Calculated properties

formula  symmetry  case  theory  density [g/cm³]  cohesive energy [eV/atom]
triclinic RaSi7P10  P1, no. 1  no spin  DFT-r2SCAN  3.23  4.14